Calculated properties

crystal, space group, functional, formation energy [eV per atom]
Li2GeTeO6, #146, HSE06, -1.6
NbTeCl3, #5, r2SCAN+rVV10, -1.2
RuLaB4, #65, r²SCAN, -0.5
VLiNa2O4, #7, r2SCAN+rVV10, -2.4
RuLaSi, #129, r2SCAN+rVV10, -0.8
CsHTe·H2O, #8, r²SCAN, -0.8
ordered K0.5Na0.5NbO3, #44, r²SCAN, -2.7
CsCu3S2, P-3m1, r2SCAN+rVV10, -0.6